Calculated properties

compound; space group; system; theory; remark; γ_surf [J/m^2]
(100) AuRbS surface; Cmcm, No. 63; 16.5 Å film; PW91; doubtful: it includes the strain energy of another functional's geometry; 0.15